Computed values

crystal & space group & functional & average volume per atom [Å³ per atom] \\
\hline
cubic Cs2FeInF6 & Fm-3m & r²SCAN & 19 \\